r2SCAN+rVV10 predicts that polar orthorhombic (Pca21) HfO2 with Al on 6.25% of the cation sites and Nb on 6.25% of the cation sites ((001) film at 0% biaxial strain, one quasi-random Hf28Al2Nb2O64 cell, single domain, axis 1 the long one and 3 along the polarization as counted from fluorite) (remark: not checked against measurements) has a stress-form piezoelectric constant (e33) of -1.52 C m⁻², a stress-form piezoelectric constant (e31) of -2.37 C m⁻², a stress-form piezoelectric constant (e32) of -1.71 C m⁻², a stress-form piezoelectric constant (e15) of -0.41 C m⁻² and a stress-form piezoelectric constant (e24) of 0.65 C m⁻².
r2SCAN gives Gd-doped polar orthorhombic ZrO2 (Pca2₁) with Gd on 12.5% of cation sites and charge-compensating vacancies on 3.12% of O sites ((111) film at +2% biaxial strain, one quasi-random Zr28Gd4O62 cell, single domain, axis 1 the long one and 3 along the polarization as counted from fluorite) (remark: not checked against measurements; the polar phase is strongly distorted; a more distorted form of the stress-free polar phase is lower; functionals disagree widely) a stress-form piezoelectric constant (e33) of -0.94 C m⁻².